Calculated properties

[r²SCAN+U] BaCu2V2O8 [I-42d]: largest atom-resolved magnetic moment = 0.71 μ_B, volume magnetization μ0M = 0.00 T, magnetic energy difference ΔE = E_other − EFM (lowest-energy other order) = -13 meV per magnetic atom